According to rev-vdW-DF2//r2SCAN+rVV10, SnCl4 adsorbed on hydroxylated α-cristobalite SiO2(101) with 4.9 single Si–OH groups per nm² (coverage 0.61 per nm², intact) (remark: the same calculation in r2SCAN+rVV10 missed its lab check) has an electronic adsorption energy ΔE_ads, exothermic negative of -0.51 eV.
At the r2SCAN+rVV10 level, iPrOH adsorbed on amorphous HfO2 with 6.7 OH per nm² (coverage 0.84 per nm², intact) (remark: not checked against measurements; one small patch, and a learned potential made the glass) shows an electronic adsorption energy ΔE_ads, exothermic negative of -1.25 eV.
According to RPBE-D3//r2SCAN+rVV10, BF3/Si(110):H, with each top-layer Si bonded to a single H (coverage 0.80 per nm², intact) (remark: not checked against measurements) has an electronic adsorption energy ΔE_ads, exothermic negative of -0.13 eV.
At the ωB97M-V//r2SCAN+rVV10 level, H2 on a-Al2O3 with 7.2 F per nm² (coverage 0.90 per nm², intact) (remark: not checked against measurements; one small patch, and a learned potential made the glass; the surface is metastable, as it has a lower form) shows an electronic adsorption energy ΔE_ads, exothermic negative of -0.19 eV.
At the HSE06-D3//r2SCAN+rVV10 level, SiH(NMe2)3 adsorbed on bare β-Ga2O3(010) (coverage 0.73 per nm², intact) (remark: not checked against measurements; the surface is metastable, as it has a lower form; at best metastable, as a reacted form is lower in r2SCAN+rVV10) shows an electronic adsorption energy ΔE_ads, exothermic negative of -3.36 eV.
At the vdW-DF2 level, HfF4 over Mo(110) half covered by a (2×1) O adlayer in threefold hollows (coverage 0.89 per nm², intact) (remark: not checked against measurements) shows an electronic adsorption energy ΔE_ads, exothermic negative of -1.44 eV.
According to r2SCAN+rVV10, N2H4 adsorbed on Ru(0001), with a quarter layer of O in hcp hollows (2×2) (coverage 0.99 per nm², intact) (remark: not checked against measurements) has an electronic adsorption energy ΔE_ads, exothermic negative of -1.84 eV.
At the HSE06-D3//r2SCAN+rVV10 level, TiCl4 adsorbed on GaAs(110) with one OH on each top Ga and one H on each top As (coverage 0.74 per nm², intact) (remark: not checked against measurements; the surface is metastable, as it has a lower form; at best metastable, as a reacted form is lower in r2SCAN+rVV10) shows an electronic adsorption energy ΔE_ads, exothermic negative of -1.29 eV.